Simulation summary

[r2SCAN+D3(BJ)] Al2Se5 in C2/m, -2% uniaxial strain along [010]: lattice parameter a = 12.80 Å, unit-cell edge length b = 3.699 Å, length of lattice vector c = 9.100 Å, mass density = 4.317 g cm⁻³, mean NN distance = 2.406 Å, d_min(Se–first shell) = 2.334 Å
[r²SCAN] ordered Zn0.5Cd0.5SbP in #1: lattice parameter a = 4.624 Å, unit-cell edge length b = 6.016 Å, length of lattice vector c = 6.230 Å, mass density = 5.362 g cm⁻³, mean NN distance = 2.446 Å, mean bond length at the Cd site for 4-fold coordination = 2.794 Å
[HSE06] ZrGeO4 in #65, +1.6% biaxial strain in the (010) plane: lattice parameter a = 6.609 Å, unit-cell edge length b = 6.644 Å, length of lattice vector c = 3.108 Å, mass density = 5.545 g cm⁻³, mean NN distance = 1.961 Å, d_min(Ge–first shell) = 1.915 Å
[r²SCAN] Mo5W2Nb in #139: lattice parameter a = 6.343 Å, length of lattice vector c = 6.341 Å, mass density = 12.24 g cm⁻³, mean NN distance = 2.746 Å